Calculated properties

With r2SCAN with HSE06 band edges, we obtain for the Vac(W) defect in La2W2O9 (space group No. 2) (2i, frac. coords. 0.22 0.94 0.27, growth conditions minimizing the defect's E_form) a formation energy with Fermi level in mid gap of 5.78 eV.
With r²SCAN, we obtain for Ti2PtGa2 (space group No. 127) a field gradient Vzz (Pt) of -1.91 ×10²¹ V/m² and a field gradient's asymmetry (Pt) of 0.00.
With r²SCAN, we obtain for CuAuIn2S4 (space group No. 42) a field gradient Vzz (Au) of -45.2 ×10²¹ V/m² and a field gradient's asymmetry (Au) of 0.39.
With r²SCAN, we obtain for La2Y3N4 (space group C2/m) an energy above hull of 92 meV/atom, a cohesive energy of 5.94 eV/atom, a states at Fermi level of 0.21 per eV per atom, an unenhanced Sommerfeld coefficient of 4.41 mJ/(mol K²) and a density of 6.18 g/cm³.
With r2SCAN+rVV10, we obtain for Ba2IrN (space group P4/mmm) a quadrupole coupling size (Ir) of 1123 MHz and a highest NQR line (Ir) of 562 MHz.
Calculations on Mn4NiPt5 (space group No. 47) with r2SCAN + SOC yield a magnetic anisotropy constant of 4.49 MJ/m³ and a magnetic anisotropy energy of 0.80 meV per magnetic atom.
Calculations on Ir-193 Moessbauer spectrometry of Sc2Ni3IrGe4 (space group No. 115) with r²SCAN yield a quadrupole splitting (Ir) of -0.68 mm/s, a field gradient Vzz (Ir) of -4.41 ×10²¹ V/m² and a field gradient's asymmetry (Ir) of 0.00.
With r²SCAN, we obtain for SrIr2Al5 (space group Immm) a quadrupole coupling size (Ir) of 79.4 MHz and a highest NQR line (Ir) of 42.5 MHz.
Calculations on Ir-193 Moessbauer spectrometry of Sc2FeIrGa4 (space group No. 38) with r²SCAN yield a quadrupole splitting (Ir) of 2.32 mm/s, a field gradient Vzz (Ir) of 15.0 ×10²¹ V/m² and a field gradient's asymmetry (Ir) of 0.03.
Calculations on the 197Au Mössbauer spectrum of Sc4Ru3Au (space group P4/mmm) with r²SCAN yield a quadrupole splitting (Au) of 0.56 mm/s, a field gradient Vzz (Au) of 5.33 ×10²¹ V/m² and a field gradient's asymmetry (Au) of 0.00.
With r²SCAN, we obtain for Li2AgNpSe4 (space group No. 10) a cohesive energy of 3.71 eV/atom, a states at Fermi level of 0.37 per eV per atom, an unenhanced Sommerfeld coefficient of 7.04 mJ/(mol K²) and a density of 6.38 g/cm³.
With r²SCAN, we obtain for Co2Pd9Pt (space group P4/mmm) a field gradient Vzz (Pt) of -3.96 ×10²¹ V/m² and a field gradient's asymmetry (Pt) of 0.00.
With r²SCAN, we obtain for LiLu2IrO6 (space group No. 14) a field gradient Vzz (Ir) of 25.1 ×10²¹ V/m², a field gradient's asymmetry (Ir) of 0.28, a quadrupole coupling size (Ir) of 495 MHz and a highest NQR line (Ir) of 251 MHz.
With r²SCAN, we obtain for V4CoIr4 (space group No. 139) a field gradient Vzz (Ir) of 4.10 ×10²¹ V/m², a field gradient's asymmetry (Ir) of 0.24, a quadrupole coupling size (Ir) of 80.8 MHz and a highest NQR line (Ir) of 40.8 MHz.
Calculations on the Si(i) defect in rutile SnO2 (space group No. 136) (at the chemical potential limit most favorable to the defect) with r2SCAN with HSE06 band edges (remark: further charges may be stable) yield a formation energy with Fermi level at valence band top (charge +2) of -0.71 eV.
With GW (G0W0 from HSE06), we obtain for PtSe2 (space group No. 166) a calculated band gap of 0.53 eV. Experiment gives PtSe2 (1T, P-3m1) a band gap of 0.62 eV (film, bilayer, scanning tunneling spectroscopy).
With r2SCAN+rVV10, we obtain for Au-197 Moessbauer spectrometry of AuS3O9F3 (space group No. 14) a quadrupole splitting (Au) of -1.42 mm/s, a field gradient Vzz (Au) of -13.3 ×10²¹ V/m² and a field gradient's asymmetry (Au) of 0.17.
With r²SCAN, we obtain for Mg2Pt3Sb (space group No. 166) a field gradient Vzz (Pt) of -18.6 ×10²¹ V/m² and a field gradient's asymmetry (Pt) of 0.91.
Calculations on Ca2Ni4RhSb3 (space group No. 115) with r²SCAN yield an elastic constant (C44) of 13.9 GPa.
With r2SCAN shifted to the HSE06 gap, we obtain for Ag5Br2F5 (space group No. 2) a refractive index at 589 nm of 1.21.
With r²SCAN, we obtain for MgS (space group No. 160) (remark: signs depend on the cell's orientation) a second-harmonic coefficient (d33) of 0.03 pm/V.
Calculations on Nb2FeIr5 (space group No. 38) with r2SCAN + SOC yield an orbital moments (spins along c, Fe) of 0.089 μB.
Calculations on Ca2Ga2Se2S3 (space group No. 164) with HSE06 + SOC yield a undoped Seebeck coefficient (a, 900 K) of -798 μV/K and a undoped Seebeck coefficient (c, 900 K) of -965 μV/K.
With r2SCAN + SOC, we obtain for Pd3Pt2Au (space group No. 123) an orbital moments (spins along c, Pt) of 0.092 μB, an orbital moments (spins along a, Pt) of 0.138 μB and an orbital moments (spins along a, Au) of 0.008 μB.
With r2SCAN + SOC, we obtain for TiNi12Ga3 (space group No. 123) a magnetic anisotropy constant of -0.095 MJ/m³ and a magnetic anisotropy energy of -0.0096 meV per magnetic atom.
With HSE, we obtain for Fr2N2Br (space group No. 12) a calculated least direct gap of 1.38 eV.
With r²SCAN, we obtain for CaY3Ir (space group No. 11) a quadrupole coupling size (Ir) of 475 MHz and a highest NQR line (Ir) of 245 MHz.
With HSE, we obtain for the (Ca(La)–Ca(La)) defect complex in rhombohedral LaAlO3 (remark: the host may rearrange around Ca_La–Ca_La(0)) a binding energy (positive if they attract) (between neutral defects) of 0.57 eV.
With r2SCAN + SOC, we obtain for p-type carriers in ZrGeTeSe3 (space group No. 36) (remark: The undoped crystal's own electrons and holes change the coefficient by 10 μV/K or more up to 10¹⁸ per cm³ at 600 K and up to 10¹⁹ at 900 K, and the second set's often at heavier doping and lower temperature too. Those values hang on the gap, and on giving electrons and holes the same relaxation time. r2SCAN usually makes a gap too narrow. HSE06 gives these bands a gap of 0.86 eV) a Seebeck coefficient at 300 K (doping 1e+21 per cm³) of 19 μV/K.
With r2SCAN + SOC, we obtain for ZnInCrSe4 (space group Imma) a magnetic anisotropy constant of 0.014 MJ/m³ and a magnetic anisotropy energy of 0.014 meV per magnetic atom.
Calculations on the 197Au Mössbauer spectrum of LaAgAu2Al2 (space group P-3m1) with r²SCAN yield a quadrupole splitting (Au) of 0.72 mm/s, a field gradient Vzz (Au) of 6.77 ×10²¹ V/m² and a field gradient's asymmetry (Au) of 0.00.
Calculations on Ir-193 Moessbauer spectrometry of IrPt2Sb6 (space group No. 162) with r²SCAN yield a quadrupole splitting (Ir) of -1.82 mm/s, a field gradient Vzz (Ir) of -11.8 ×10²¹ V/m² and a field gradient's asymmetry (Ir) of 0.00.